First-principles data

With DFT (r2SCAN), we obtain for an O atom (bonded to 2 In and 2 Ga; 3.15 Å from the defect) at an O vacancy holding two H (charge +2; as one H on metal and a hydroxyl; the missing O was bonded to 2 Ga and 1 Zn; nearest metals Ga at 1.9 Å, Ga at 1.9 Å, Zn at 2.6 Å, In at 3.6 Å and Ga at 3.8 Å) in amorphous InGaZnO4 of low density (5.24 g/cm³) (remark: not checked against measurements; a learned potential made the glass; without the cell's charged background, about 0.2 eV higher per unit of positive charge; with the core hole its sign may differ) a ΔEB(O 1s, initial state) with respect to the pristine-film O average of 0.42 eV and a ΔEB(O 1s, initial state) with respect to the same site in the defect-free cell of -0.20 eV.